First-principles data

DD-r²SCANH with spin-orbit coupling predicts that witherite (barium carbonate) (space group Pnma) has a computed band-gap energy of 8.55 eV.

r²SCAN+rVV10 gives Na2WTcO6 (space group P2_1/c) a cell volume per atom of 11.2 Å^3/atom.

HSE gives TlSe-type KInS2 (space group I4/mcm) a computed band-gap energy of 3.24 eV.

r²SCAN+rVV10 fit to orders, Monte Carlo predicts that TlCuFe2S4 (space group Fmm2) (transition: Néel) has a Néel temperature from energy mapping of 800 K.

r²SCAN+rVV10 gives BeHF (space group P2_1/c) an energy of exfoliation of 12.0 meV/Å^2.

r²SCAN gives SrMn6PdO12 (space group Immm) an E_form of -1.97 eV/atom.

r²SCAN gives Ca2Pt3O8 (space group R-3m) an E_form of -1.54 eV/atom.

r²SCAN predicts that LiMgMn3N3 (space group P2_1/m) has a volumetric mass density of 4.12 g cm⁻³, an E_coh of 3.93 eV/atom and a DOS at the Fermi level of 0.015 per eV per atom.

r²SCAN predicts that Sc2NiRh (space group Fm-3m) has a shear modulus μ of 41 GPa and a modulus of elasticity in tension of 111 GPa.

GGA-PBE predicts that AuCu3-type ScPd3 has a net spin moment of 0.00 μB per atom.

GGA-PBE predicts that V3Cr2C2H4 (space group I4/mmm) has a cell volume per atom of 7.8 Å^3/atom.

r²SCAN gives BaHgIn (space group Imm2) a volumetric mass density of 7.81 g cm⁻³, an E_coh of 2.26 eV/atom and a DOS at the Fermi level of 0.427 per eV per atom.